r2SCAN, with independent particles gives BiO<sub>2</sub>Sc<sub>2</sub> (space group I4/mmm, #139) a film's extinction coefficient k at 193 nm of 1.09 and a film's refractive index n at 193 nm of 1.44.
r2SCAN, with independent particles gives Cr6Re7 (space group R-3m) a film's extinction coefficient k at 193 nm of 3.08 and a film's refractive index n at 193 nm of 1.09.
r2SCAN with the gap of HSE06, with independent particles predicts that BErO<sub>3</sub> (space group C2/c, #15) has a film's extinction coefficient k at 193 nm of 0.00 and a film's refractive index n at 193 nm of 2.00.
r2SCAN, with independent particles predicts that Co<sub>3</sub>Cr (space group P-6m2, #187) has a film's extinction coefficient k at 193 nm of 1.90, a film's refractive index n at 193 nm of 1.00 and a thickness for an optical density of 3 at 193 nm of 60 nm.